Simulation summary

ωB97M-V//ωB97X-D3(BJ) run on the gas-phase ligand exchange ReF6 + SiH(CH3)3 → ReHF5 + SiF(CH3)3 (remark: not checked against measurements; strong spin-orbit coupling is left out) finished: reaction enthalpy at 298 K = -73.0 kJ/mol, Gibbs energy of reaction at 100 °C and 1 bar = -81.7 kJ/mol, Gibbs energy of reaction at 200 °C and 1 bar = -84.1 kJ/mol, Gibbs energy of reaction at 300 °C and 1 bar = -86.4 kJ/mol, Gibbs energy of reaction at 400 °C and 1 bar = -88.8 kJ/mol
HISS run on C dangling bond back-bonded to three C atoms near the SiO₂/diamond(111) interface, 0.7 Å into the diamond from interface 1, total charge +1, reaction: C-H + H on an anion → bare C + H2 (remark: one path at one site in one model; not checked against measurements) finished: energy of the initial state relative to the neutral dangling bond alone, H2 in the gas and a hole at the valence edge of diamond = -3.43 eV, energy of the transition state relative to the neutral dangling bond alone, H2 in the gas and a hole at the valence edge of diamond = 0.15 eV, energy of the final state relative to the neutral dangling bond alone, H2 in the gas and a hole at the valence edge of diamond = -0.15 eV